Computed values

We ran r²SCAN+rVV10 on glassy (ZrO2)0.54(HfO2)0.27(TiO2)0.19 (remark: a learned potential made the glass) and found that its mass density is 6.278 g/cm³, its Young's modulus E is 142 GPa, its average cation CN is 6.29, its average bond distance is 2.093 Å and its formation energy per atom (E_form) is -3.61 eV/atom.

When glassy (ZnO)0.559(SnO2)0.324(Ga2O3)0.117 is calculated with r²SCAN+rVV10 (remark: a learned potential made the glass), the mass density is 5.906 g/cm³, the Young's modulus E is 110 GPa, the average cation CN is 4.83, the average bond distance is 2.000 Å and the formation energy per atom (E_form) is -1.73 eV/atom.

When glassy In19Si17Se64 (at.%) is calculated with r²SCAN+rVV10 (remark: a learned potential made the glass), the mass density is 4.292 g/cm³, the Young's modulus E is 20.4 GPa, the average CN is 3.07, the average bond distance is 2.501 Å and the formation energy per atom (E_form) is -0.478 eV/atom.

We ran r²SCAN+rVV10 on amorphous Si88B6Ca6 oxynitride with 68% N (remark: a learned potential made the glass) and found that its mass density is 2.828 g/cm³, its Young's modulus E is 181 GPa, its average cation CN is 4.10, its average bond distance is 1.777 Å and its formation energy per atom (E_form) is -1.61 eV/atom.